Simulation summary

Crystal; System; Functional; Highest harmonic wavenumber [cm-1]
[RhCl(OH)(H2O)4]+ in water; octahedral, singlet; B3LYP-D4/C-PCM with no outer waters; 3791